Ag on Ti's site in amorphous TiB2, mean over sites | r²SCAN (remark: not checked against measurements; a learned potential made the glass; sites were chosen for an easy hop of the host's atom) | barrier to hop into a neighbouring Ti vacancy: 0.71 eV
V on Ti's site in amorphous Ti35Al15N50, mean over sites | r²SCAN (remark: not checked against measurements; a learned potential made the glass; sites were chosen for an easy hop of the host's atom) | barrier to hop into a neighbouring Ti vacancy: 0.66 eV
substitutional Na on the Ti site in amorphous Ru₅₀Ti₅₀, average over sites | RPBE on r2SCAN geometries (remark: not checked against measurements; a learned potential made the glass; other atoms move most in some hops; some hops don't start from their lowest state; only 1 site gave a value; sites were chosen for an easy hop of the host's atom) | barrier to hop into a neighbouring Ti vacancy: 0.05 eV